Calculated properties

## wurtzite aluminum nitride [#186], N_Al, charge -1, spin 1/2, about Cs symmetry, nucleus: Al with 4 N at 1.85 to 1.92 Å, 2.98 Å from the atom with the most spin, mean of 2 alike
DFT-HSE06 results
remark: the isotropic part lacks core polarization
²⁷Al Fermi contact coupling A_iso: -4.23 MHz
b(²⁷Al) = (A∥ − A_iso)/2: 0.67 MHz

## alpha-aluminum oxide, Sb_Al, charge -3, spin 1/2, about C1 symmetry, nucleus: Al with 6 O at 1.82 to 1.99 Å, 4.65 Å from the atom with the most spin
PBEsol on HSE06 geometries results
remark: this charge is never the stable one; the isotropic part lacks core polarization
²⁷Al Fermi contact coupling A_iso: 42.7 MHz
b(²⁷Al) = (A∥ − A_iso)/2: 1.64 MHz